Simulation summary

polar Pca2₁ orthorhombic ZrO2, biaxial strain -1% in the (001) film plane, domain-wall-free switching along the path that swaps polar and spacer layers by HSE06 on r2SCAN+rVV10 geometries => calculated band gap (at the transition state) 5.88 eV
polar orthorhombic (Pca21) Hf0.5Zr0.5O2 with Mg on 3.12% of the cation sites and compensating vacancies on 1.56% of the O sites, clamped to the polar phase's (111) plane at 0% biaxial strain, in its own lowest orientation, one quasi-random Zr16Hf15MgO63 cell by HSE06 on r2SCAN+rVV10 geometries (remark: not checked against measurements) => calculated band gap (counting any defect levels) 5.25 eV
rock salt-type Al0.75Sc0.25N:Ga (16.7% of cations), zero pressure, one Al28Sc12Ga8N48 SQS by DFT (LDA) (remark: the same calculation in HSE06 missed its lab check) => calculated band gap (counting any defect levels) 1.81 eV
magnesium- and titanium-codoped wurtzite AlN, with 12.5% and 12.5% of cation sites occupied, respectively, fully relaxed, one Al36Mg6Ti6N48 SQS, uniform switching through the layered hexagonal (P6_3/mmc) structure by HSE06 on r2SCAN+rVV10 geometries => calculated band gap (at the transition state) 2.29 eV
polar orthorhombic ZrO2 doped with 6.25% La (cation-site basis) with both compensating (1.56%) and uncompensated (3.12%) vacancies on the O sites, zero pressure, one Zr30La2O61 SQS by DFT (LDA) (remark: not checked against measurements) => calculated band gap (counting any defect levels) 0.20 eV
zinc blende GaN with Gd on 4.17% of the cation sites, stress-free, one quasi-random Ga46Gd2N48 cell by HSE06 on r2SCAN+rVV10 geometries (remark: this method missed its lab check; 4f levels left out) => calculated band gap (counting any defect levels) 3.07 eV
magnesium- and titanium-codoped wurtzite AlN, with 16.7% and 16.7% of cation sites occupied, respectively, (0001) epitaxial film, -1% biaxial strain, alloy modeled by one Al32Mg8Ti8N48 SQS by r2SCAN+rVV10 (remark: the same calculation in HSE06 missed its lab check) => calculated band gap (counting any defect levels) 1.79 eV
stack of α-In2Se3-type Ga2Se3 (fourfold side up), α-In2Se3-type Ga2Se3 (fourfold side up) and α-In2Se3-type Ga2Se3 (fourfold side down) (bottom to top) in AcBbA BaCcB CaAbC stacking, stacking listed bottom to top, anions in uppercase by HSE06 on r2SCAN+rVV10 geometries (remark: not checked against measurements) => calculated band gap 0.39 eV
layered hexagonal phase of GaN containing zinc at 16.7% and titanium at 16.7% of the cation sites, constrained to stay flat, zero pressure, one Ga32Zn8Ti8N48 SQS by HSE06 on r2SCAN+rVV10 geometries (remark: this method missed its lab check) => calculated band gap (counting any defect levels) 1.94 eV
8-formula-unit perovskite SrTiO3 cell containing 2 Sc in place of Ti and 1 vacant O site, most stable configuration found, fully relaxed cell, P1 symmetry by HSE06 on r2SCAN+rVV10 geometries (remark: not checked against measurements) => calculated band gap 4.03 eV
(Mg, Ti)-codoped AlN in the rocksalt structure (16.7% and 16.7% of cation sites, respectively), zero pressure, one Al32Mg8Ti8N48 SQS by r2SCAN+rVV10 (remark: the same calculation in HSE06 missed its lab check) => calculated band gap (counting any defect levels) 1.30 eV
180° polarization domain wall on (10-10) in wurtzite-structure AlN, IDB*, zigzag orientation, biaxial strain ε = +5% in the plane normal to [0001] by HSE06 on r2SCAN+rVV10 geometries (remark: not checked against measurements; small changes of the gap are unreliable) => calculated band gap (of a single domain, on the supercell's k-mesh) 4.60 eV, calculated band gap (with the walls, on the supercell's k-mesh) 4.51 eV, valence band edge relative to a single domain's 0.06 eV, conduction band edge relative to a single domain's -0.03 eV